## antiperovskite CCo3Sn, (1 1 1)-oriented surface
r2SCAN results
surface energy: 1.67 J/m2